Calculated properties

Task: estimate the PBEsol ΔSCF on r²SCAN+rVV10 geometries result for a surface Mg atom (bonded to 5 O, and to O of the adsorbate; level with the adsorbate-free surface's top heavy atom; one of 3 alike) beside intact adsorbed W(CO)6 on bare MgO(100) surface (adsorbed at a surface density of 0.71 × 10¹⁴ per cm²) (remark: its lab check passed, but had no case like this).
Answer: core-level Mg 2p3/2 binding-energy shift (relative to the substrate's own line) 0.62 eV

Q: What does r²SCAN ΔSCF on r²SCAN+rVV10 geometries give for a Mg atom (bonded to 5 C, and to 2 Ni and Si of the surface) of intact adsorbed MgCp2 on clean NiSi(010) (Pnma setting, b the shortest axis) (adsorbed at a surface density of 0.89 × 10¹⁴ per cm²) (remark: not checked against measurements; the thin slab distorts; the surface is metastable, as it has a lower form; partly dissociated, with a bond stretched by over 18%; at best metastable, as a reacted form is lower)?
A: The core-level Mg 2p3/2 binding-energy shift (relative to Mg bonded to 10 C in gaseous MgCp2, after adding the adsorbate-free surface's work function) is -1.44 eV, the initial-state part of the Mg 2p3/2 shift (relative to Mg bonded to 10 C in gaseous MgCp2, after adding the adsorbate-free surface's work function) is 1.14 eV and the final-state (screening) part of the Mg 2p3/2 shift (relative to Mg bonded to 10 C in gaseous MgCp2, after adding the adsorbate-free surface's work function) is -2.58 eV.

Task: estimate the PBEsol ΔSCF on r²SCAN+rVV10 geometries result for a Mg atom (in C16H36MgN4; bonded to 2 N, and to 2 O of the surface) of reacted bis(N,N'-diisopropylacetamidinato)magnesium (turned into C16H36MgN4 (with H2 from the slab, on O)) on low-cristobalite SiO₂ (101) facet terminated by single silanols at 4.9/nm² (adsorbed at a surface density of 0.61 × 10¹⁴ per cm²) (remark: not checked against measurements; other products may be lower).
Answer: core-level Mg 2p3/2 binding-energy shift (relative to Mg bonded to 4 N in gaseous Mg(iPr-amd)2) 0.86 eV

Task: estimate the r²SCAN ΔSCF on r²SCAN+rVV10 geometries result for a Mg atom (in HMgO; bonded to O, and to 3 O of the surface) of the adsorbed product of the step O-Mg(C5H5)* + H2O → O-Mg(OH)* + CpH (earlier: MgCp2 binds at O-H and loses Cp as CpH) on amorphous InGaZnO₄ bearing 6.9 OH groups per square nanometer (adsorbed at a surface density of 0.86 × 10¹⁴ per cm²) (remark: not checked against measurements; one small patch, and a learned potential made the glass; the surface is metastable, as it has a lower form; the product may have lower forms).
Answer: core-level Mg 2p3/2 binding-energy shift (relative to Mg bonded to 10 C in gaseous MgCp2) -0.98 eV, initial-state part of the Mg 2p3/2 shift (relative to Mg bonded to 10 C in gaseous MgCp2) -0.53 eV and final-state (screening) part of the Mg 2p3/2 shift (relative to Mg bonded to 10 C in gaseous MgCp2) -0.45 eV

Task: estimate the PBEsol ΔSCF on r²SCAN+rVV10 geometries result for a Mg atom (bonded to 6 C, and to 2 N of the surface) of intact adsorbed MgCp2 on a-Si₃N₄ surface at coverages of 4.3 nm⁻² for NH₂ and 4.3 nm⁻² for NH (adsorbed at a surface density of 0.86 × 10¹⁴ per cm²) (remark: not checked against measurements; one small patch, and a learned potential made the glass; the surface is metastable, as it has a lower form; partly dissociated, with a bond stretched by over 18%).
Answer: core-level Mg 2p3/2 binding-energy shift (relative to Mg bonded to 10 C in gaseous MgCp2) -2.49 eV

Q: What does PBEsol ΔSCF on r²SCAN+rVV10 geometries give for a Mg atom (bonded to 3 C, and to Co and Si of the surface) of intact adsorbed MgCp2 on pristine CoSi₂(111) terminated by a complete Si–Co–Si triple layer (adsorbed at a surface density of 0.91 × 10¹⁴ per cm²) (remark: not checked against measurements; partly dissociated, with a bond stretched by over 18%)?
A: The core-level Mg 2p3/2 binding-energy shift (relative to Mg bonded to 10 C in gaseous MgCp2, after adding the adsorbate-free surface's work function) is -0.91 eV.

Task: estimate the HSE06 ΔSCF on r²SCAN+rVV10 geometries result for a Mg atom (bonded to 10 C) of gaseous bis(ethylcyclopentadienyl)magnesium (Mg(EtCp)2) (free molecule) (remark: its lab check passed, but lacked some of these elements).
Answer: core-level Mg 2p3/2 binding-energy shift (relative to Mg bonded to 10 C in gaseous MgCp2) -0.30 eV

Task: estimate the RPBE ΔSCF on r²SCAN+rVV10 geometries result for a Mg atom (bonded to 2 C, and to 4 Ru of the surface) of intact adsorbed MgCp2 on clean Ru(0001) (adsorbed at a surface density of 0.99 × 10¹⁴ per cm²) (remark: not checked against measurements; partly dissociated, with a bond stretched by over 18%).
Answer: core-level Mg 2p3/2 binding-energy shift (relative to Mg bonded to 10 C in gaseous MgCp2, after adding the adsorbate-free surface's work function) -1.92 eV